DFT results

crystal & space group & theory & minimum optical phonon frequency ω_min at the Γ point (imaginary modes negative) [cm^-1] \\
\hline
BaZnAsH & P4/nmm & DFT-PBEsol & 57.61 \\